First-principles data

a-InGaZnO₄ (low density, 5.53 g/cc), 11 O atoms (those within 4 Å of the defect) at interstitial H (charge -1; as H on metal; nearest metals Ga at 1.7 Å, Ga at 2.0 Å, Zn at 2.9 Å, Ga at 2.9 Å and Ga at 3.4 Å) by DFT (r2SCAN) (remark: not checked against measurements; a learned potential made the glass; usually not the lowest form at this charge; includes a lasting rearrangement of the glass; without the cell's charged background, about 0.2 eV higher per unit of positive charge) → mean O 1s ΔBE (initial state, same atoms, defective minus defect-free) -0.24 eV